Formula	Case	Method	Remark	Log10 of the zero-point-corrected reverse rate per second (at 125 °C)	Log10 of the zero-point-corrected reverse rate per second (at 400 °C)
vacant O site near the boundary between non-crystalline HfO2 and non-crystalline In3GaZn2O8	2.8 Å into the amorphous In3GaZn2O8 from interface 2, total charge +1, reaction: H in the O vacancy → the vacancy + H on a nearby anion	r2SCAN + transition-state theory with a kT/h prefactor	one path at one site in one model; the products have a lower arrangement; not checked against measurements	5.8	9.0
dangling bond on a silicon atom with two Si and one O nearest neighbors, in the vicinity of the HfSiO4/Si(001) interface	0.6 Å into the Si from interface 2, the lower (001) face of Si against HfSiO4, total charge 0, reaction: Si• + H2O → Si-OH + H	r2SCAN + transition-state theory with a kT/h prefactor	one path at one site in one model; the bonds that change differ from those named; the released atom ends up bonded, not free; the products have a lower arrangement; not checked against measurements	4.8	8.3